r²SCAN gives orthorhombic As3Ni2Pd4 (Amm2) a shortest Ni–As bond length of 2.34 Å and a shortest Pd–As bond length of 2.49 Å.
r²SCAN predicts that VFeAl (I4mm) has a shortest V–Fe bond length of 2.43 Å and a shortest Fe–Al bond length of 2.58 Å.
r²SCAN predicts that triclinic FeNa4O4 (P-1) has a shortest Fe–O bond length of 1.78 Å and a shortest Na–O bond length of 2.28 Å.
r²SCAN+rVV10 predicts that tetragonal BrKORb2 (P4/mmm) has a shortest K–O bond length of 2.57 Å, a shortest Rb–O bond length of 2.72 Å and a shortest Rb–Br bond length of 3.74 Å.
r²SCAN gives tetragonal Al4Ba2PdSi3 (P-4m2) a shortest Al–Si bond length of 2.56 Å, a shortest Pd–Al bond length of 2.56 Å and a shortest Ba–Si bond length of 3.45 Å.
r²SCAN predicts that tetragonal CoNi2Ti (I4/mmm) has a first-neighbor distance r(Ni–Ni) of 2.51 Å and a shortest Ti–Co bond length of 2.51 Å.
r²SCAN+rVV10 predicts that orthorhombic Br5CdHK2 (Cmc2_1) has a shortest H–Br bond length of 1.45 Å, a shortest Cd–Br bond length of 2.67 Å and a shortest K–Br bond length of 3.19 Å.
r²SCAN gives monoclinic PmS6Tm3 (P2_1/m) a shortest Tm–S bond length of 2.62 Å and a shortest Pm–S bond length of 2.87 Å.
r²SCAN predicts that monoclinic BaP2Pt (P2/m) has a first-neighbor distance r(P–P) of 2.26 Å, a shortest Pt–P bond length of 2.40 Å and a shortest Ba–P bond length of 3.19 Å.
r²SCAN gives orthorhombic FeGa5Ru6 (Cmmm) a shortest Ru–Ga bond length of 2.57 Å and a shortest Fe–Ru bond length of 2.58 Å.
r²SCAN+rVV10 predicts that triclinic C18H30N4S2 (P-1) has a shortest C–H bond length of 1.08 Å, a shortest C–N bond length of 1.32 Å, a first-neighbor distance r(C–C) of 1.37 Å and a shortest C–S bond length of 1.75 Å.
r²SCAN+U gives cubic Fe2K9O7 (P2_13) a shortest Fe–O bond length of 1.88 Å and a shortest K–O bond length of 2.63 Å.
r²SCAN+rVV10 predicts that monoclinic Br4Cl2Rb2Th (C2/m) has a shortest Th–Cl bond length of 2.66 Å, a shortest Th–Br bond length of 2.84 Å and a shortest Rb–Cl bond length of 3.29 Å.
r²SCAN+rVV10 gives orthorhombic Br4Cs3K (Cmmm) a shortest K–Br bond length of 3.39 Å and a shortest Cs–Br bond length of 3.54 Å.
r²SCAN predicts that tetragonal CuPt4Zn5 (P4/mmm) has a shortest Cu–Zn bond length of 2.55 Å and a shortest Pt–Zn bond length of 2.64 Å.
r²SCAN predicts that CsFeAlH6 (P312) has a shortest Fe–H bond length of 1.58 Å, a shortest Al–H bond length of 1.80 Å and a shortest Cs–H bond length of 2.79 Å.
r²SCAN+rVV10 gives monoclinic Au2Bi2Rb3Tl (Pm) a shortest Au–Bi bond length of 2.73 Å, a shortest Au–Tl bond length of 3.13 Å, a shortest Rb–Au bond length of 3.46 Å and a shortest Rb–Bi bond length of 3.63 Å.
r²SCAN gives trigonal AgF6KZr (P312) a shortest Zr–F bond length of 2.02 Å, a shortest Ag–F bond length of 2.47 Å and a shortest K–F bond length of 2.68 Å.
r²SCAN predicts that orthorhombic ScTi2 (Cmcm) has a first-neighbor distance r(Ti–Ti) of 2.84 Å and a shortest Sc–Ti bond length of 3.05 Å.
r²SCAN+rVV10 gives orthorhombic BaCuScSeTe2 (Cmcm) a shortest Cu–Se bond length of 2.47 Å, a shortest Cu–Te bond length of 2.59 Å, a shortest Sc–Se bond length of 2.78 Å and a shortest Ba–Se bond length of 3.29 Å.
r²SCAN predicts that tetragonal GaNb5P2 (I4/mcm) has a shortest Nb–P bond length of 2.54 Å and a shortest Nb–Ga bond length of 2.78 Å.
r²SCAN predicts that tetragonal Fe2Ir6Zn (P4_2/mnm) has a shortest Fe–Ir bond length of 2.64 Å, a first-neighbor distance r(Ir–Ir) of 2.65 Å and a shortest Ir–Zn bond length of 2.70 Å.
r²SCAN gives tetragonal In3TlY4 (P4/mmm) a shortest Y–In bond length of 3.25 Å and a shortest Y–Tl bond length of 3.27 Å.
r²SCAN predicts that monoclinic Ba3Zn5 (C2/m) has a first-neighbor distance r(Zn–Zn) of 2.49 Å, a shortest Ba–Zn bond length of 3.28 Å and a first-neighbor distance r(Ba–Ba) of 3.46 Å.